DFT (r2SCAN) run on RuCu₂Al₃(110) (P4/mmm, tetragonal), 12.8 Å film finished: mean distance to the nearest neighbour = 2.538 Å, distance between the film's outermost nuclei = 10.72 Å, shortest distance between two atoms = 2.501 Å
DFT (r2SCAN) run on Pt₂CuAl (Pmmm, orthorhombic) finished: bulk modulus = 216 GPa
MACE-MPA-0 (machine-learned potential) run on CdGa₂SnO₆ (C2/c, monoclinic) finished: formation energy = -1.76 eV/atom
hybrid DFT (HSE06) run on Ca2Ir4InGe3 (C222), Ni substituting for Ir (site 1 of 3), 1 in 12 finished: density of states within about 0.4 eV of the Fermi level = 0.351 states/eV per atom
hybrid DFT (HSE06) run on Zr₂Co₂Al (Immm, orthorhombic) finished: theoretical band gap = 0.00 eV
DFT (r2SCAN) run on Ca2Sc2AlSe6 (C2/m) finished: formation energy = -1.82 eV/atom
DFT (r2SCAN) run on ScFe2Al4 (I4/mmm) finished: density of states within about 0.4 eV of the Fermi level = 0.511 states/eV per atom, spin polarisation near the Fermi level = -14.69 %, largest spin moment on one atom = 2.294 μB
mBEEF run on MgSc₂B₆(101̄0) (P6/mmm, hexagonal), 14.0 Å film finished: density of states within about 0.2 eV of the Fermi level = 0.211 states/eV per atom